Crystal  Symmetry  System  Method  Energy of formation [eV]
NiNb4Se8  P63/mmc  neutral Se vacancy, Se-rich  r2SCAN+rVV10  3.22
Cu₂GeHgS₃Se  Cm  neutral V_Hg center, Hg-rich  r2SCAN  0.65
Cs₂Pb₂Se₃  I2₁3  neutral V_Se center, Se-rich  r2SCAN+rVV10  2.25
Zr3TaN4  Pm-3m  neutral N vacancy, N-rich  r2SCAN  2.69
AgSbTe  Pnma  neutral V_Sb center, Sb-rich  r2SCAN+rVV10  1.17
AlLaMgPd₂  P4/nmm  neutral V_Pd center, Pd-rich  r2SCAN  1.73
Al6C3N2  R-3m  neutral Al vacancy, Al-rich  r2SCAN  4.76
AlCuOSe  P4/nmm  neutral V_Cu center, Cu-rich  r2SCAN  -0.92
PtGeS  Pca21  neutral S vacancy, S-rich  HSE06  3.38
CaIr₂Nb₂  I4/mmm  neutral V_Nb center, Nb-rich  r2SCAN  2.32
Ca₃Ga₂N₄  C2/c  neutral V_N center, N-rich  r2SCAN  3.27
BeSe₂Zn  I4̄2d  neutral V_Zn center, Zn-rich  r2SCAN+rVV10  3.84
O₇Pr₂Zr₂ pyrochlore  -  neutral V_O center, O-rich  r2SCAN  6.37
LuAG (Al₅Lu₃O₁₂)  -  neutral V_O center, O-rich  r2SCAN  6.92
AlAuLu  P6̄2m  neutral V_Al center, Al-rich  r2SCAN  1.92
tetragonal GeO₂  -  neutral V_O center, O-rich  r2SCAN  5.05
Cu₂KS₃  Cmcm  neutral V_Cu center, Cu-rich  r2SCAN  1.11
HfNb2C2  R-3m  neutral C vacancy, C-rich  r2SCAN  2.63
9R-BaO₃Ru  -  neutral V_O center, O-rich  r2SCAN  3.30
Hf₆IrN₄  Cmcm  neutral V_N center, N-rich  r2SCAN  3.71
double perovskite Ca₃O₆Te  -  neutral V_O center, O-rich  r2SCAN+rVV10  4.06
LaPt₂Zn₄  P4₂/mnm  neutral V_Zn center, Zn-rich  r2SCAN  1.33
PbPt₂Tb₂  P4/mbm  neutral V_Tb center, Tb-rich  r2SCAN  4.07
BaO₂Zn  P3₁21  neutral V_O center, O-rich  r2SCAN  4.67